DFT results

compound	space group	method	plasma frequency [eV]	rms Fermi velocity [×10⁵ m/s]	resistivity times mean free path [×10⁻¹⁶ Ω m²]	lowest plasma frequency [eV]	highest plasma frequency [eV]	resistivity times mean free path along best axis [×10⁻¹⁶ Ω m²]
CoHfIn	P-62m	DFT-r2SCAN	2.16	2.17	26.2	1.82	2.73	19.1
AlC2Hf4Sn	P-6m2	DFT-r2SCAN	4.25	6.42	18.1	3.14	4.71	15.3
Au2Ca8Ir	Cm	DFT-r2SCAN	2.38	3.80	35.5	1.84	2.63	29.9
Ag5Br4Cl2	C2/m	r2SCAN+rVV10	1.28	1.59	52.3	0.68	1.82	27.1